Simulation summary

Calculations on a nickel-for-rhodium substitution (NiRh) in intermetallic IrRhAl4 in I4/mmm, tetragonal (1 in 4) with PBE yield a substitution energy of 0.9 eV.

Calculations on a selenium-for-antimony substitution (SeSb) (next to 1 Ga and 3 In) in AsGa2InSb2 in P3m1, trigonal (1 in 8) with r2SCAN yield a substitution energy of -0.6 eV.

With PBEsol, we obtain for an aluminum-for-cobalt substitution (AlCo) in CoCuSi2 (cobalt copper silicide) in Pmc21, orthorhombic (1 in 8) a substitution energy of 2.5 eV.

With PBE, we obtain for an aluminum-for-indium substitution (AlIn) (site 2 of 2) in InGa2N3 (indium gallium nitride) in P3m1, trigonal (1 in 6) a substitution energy of -3.5 eV.

Calculations on a carbon-for-nitrogen substitution (CN) (next to 4 Ge) in Ge5N8Sn in R-3m, rhombohedral (1 in 16) with PBE yield a substitution energy of 2.5 eV.

Calculations on Cd substituting for Ag in MgAg in P4/mmm (under +1.5% of biaxial strain in the (001) plane, 1 in 16) with PET-OMat-S (machine-learned potential) yield a substitution energy of 0.3 eV.

Calculations on a cobalt-for-iron substitution (CoFe) in marcasite-type iron diselenide in Pnnm, orthorhombic (1 in 8) with PBE (remark: doubtful: it includes the strain energy of another functional's geometry) yield a substitution energy of 0.2 eV.

Calculations on a phosphorus-for-carbon substitution (PC) (3-fold site) in TiAl3C3 (titanium aluminum carbide) in P63/mmc, hexagonal (1 in 18) with PBE yield a substitution energy of -0.1 eV.

Calculations on a tin-for-aluminum substitution (SnAl) (5-fold site) in intermetallic LaAgAl3 in I4mm, tetragonal (1 in 27) with MACE-MPA-0 (machine-learned potential) yield a substitution energy of 0.0 eV.

Calculations on an indium-for-tin substitution (InSn) in GeHfO8Sn2 in Immm, orthorhombic (1 in 4) with r2SCAN yield a substitution energy of 2.3 eV.

Calculations on a gallium-for-aluminum substitution (GaAl) in intermetallic AlCu in R-3m, rhombohedral (1 in 16) with PBE+D3 (remark: doubtful: it includes the strain energy of another functional's geometry) yield a substitution energy of 0.1 eV.

Calculations on Y substituting for Hf (site 1 of 2) in D024 HfPt3 in P63/mmc (1 in 8) with r2SCAN yield a substitution energy of 0.2 eV.

With PET-OMAD-S (machine-learned potential), we obtain for Mo substituting for Ru in RuCuGa4 in Pmmm (1 in 4) a substitution energy of 1.3 eV.

Calculations on a bismuth-for-platinum substitution (BiPt) in SnPtSe4 (tin platinum selenide) in P-3m1, trigonal (1 in 4) with MACE-MPA-0 (machine-learned potential) (remark: doubtful: it includes the strain energy of another functional's geometry) yield a substitution energy of 1.0 eV.

Calculations on an antimony-for-hafnium substitution (SbHf) (site 1 of 2) in C4Hf2MoSi in P3m1, trigonal (1 in 8) with PET-OMat-S (machine-learned potential) yield a substitution energy of 3.8 eV.

Calculations on a chlorine-for-tellurium substitution (ClTe) (site 1 of 3) in Mo2SeTe3 in P3m1, trigonal (1 in 12) with PET-MAD-S 1.6 (machine-learned potential) (remark: doubtful: it includes the strain energy of another functional's geometry) yield a substitution energy of -0.3 eV.

With PET-OMAD-S (machine-learned potential), we obtain for a gallium-for-zinc substitution (GaZn) in B3 zinc monoxide (1 in 16) a substitution energy of -0.5 eV.

With PBEsol, we obtain for a magnesium-for-tin substitution (MgSn) in CSi6Sn in P1, triclinic (1 in 4) a substitution energy of -0.2 eV.

With rev-vdW-DF2, we obtain for a tin-for-antimony substitution (SnSb) in Hf4CoIr3Sb4 (hafnium cobalt iridium antimonide) in P-43m, cubic (1 in 8) (remark: doubtful: it includes the strain energy of another functional's geometry) a substitution energy of 0.7 eV.

Calculations on Zn substituting for Cd (4-fold site) in CdSc2O4 in R3m (1 in 4) with PBEsol yield a substitution energy of -0.7 eV.

Calculations on a boron-for-carbon substitution (BC) in TiMoC2 (titanium molybdenum carbide) in R-3m, rhombohedral (1 in 14) with PBEsol yield a substitution energy of 0.1 eV.

Calculations on a mercury-for-aluminum substitution (HgAl) in Al2AsO8P in I-4, tetragonal (1 in 4) with PBEsol yield a substitution energy of 9.0 eV.

Calculations on an indium-for-silicon substitution (InSi) (site 1 of 3) in C4Si3Ti in P3m1, trigonal (1 in 12) with PBE (remark: doubtful) yield a substitution energy of 4.0 eV.

Calculations on Rb substituting for K (14-fold site) in K2H4PN in Pm (1 in 8) with PET-OMat-S (machine-learned potential) yield a substitution energy of 0.0 eV.